Computed values

Cd3Mg2S5 in I-4m2, tetragonal; HSE06 hybrid DFT; atomic volume 24.3 Å³ per atom
(110)-oriented AlNiRh2 surface in Fm-3m, cubic, 8.3 Å slab; DFT-LDA; magnetic moment 0.29 Bohr magnetons per atom
AlGaMgS2SeTe in P1, triclinic; HSE06 hybrid DFT; calculated energy gap 2.99 eV
PdIn2 in Fddd, (010) surface, 4.9 Å film; DFT (PBEsol); D(E) averaged from about 0.2 eV below to about 0.2 eV above EF 0.595 states/eV per atom
C4Ti2V3 in C2/m, monoclinic, Cr on the vanadium site (5-fold site), on 1 of 9 sublattice sites; r2SCAN meta-GGA; ΔE_sub 1.38 eV
Ca2NiC2 in P-3m1, (010) surface, 4.4 Å film; r2SCAN meta-GGA; D(E) averaged from about 0.2 eV below to about 0.2 eV above EF 0.598 states/eV per atom
In3Ga2As3Sb2 in Imm2, (010) surface, 8.7 Å film; r2SCAN+D3(BJ) (remark: doubtful: it includes the strain energy of another functional's geometry); surface energy 0.64 J/m^2
Al5Co2Cu5 in P3m1, trigonal; EAM (force field) (remark: doubtful: it relaxed to a cell whose proportions differ from the given one's by over 8%); VRH shear modulus G 27.44 GPa; VRH-averaged elastic modulus E 74.35 GPa; c11 118.9 GPa; c12 74.31 GPa; c13 57.58 GPa; c33 150.9 GPa
CGe3Si2 in P3m1, trigonal; DFT (PBEsol); D(E) averaged from about 0.2 eV below to about 0.2 eV above EF 0.140 states/eV per atom
CdInPSe in R3m; r2SCAN+D4; calculated min. direct gap 0.986 eV
Au3InZr4 in P4/mmm, tetragonal, neutral native Au interstitial, supercell size: 32 atoms; r2SCAN meta-GGA; max. displacement of host atoms 1.551 Å
Y2IrRh in Fm-3m, Au substituting for Ir, 1 in 8; r2SCAN meta-GGA; ΔE_sub 0.05 eV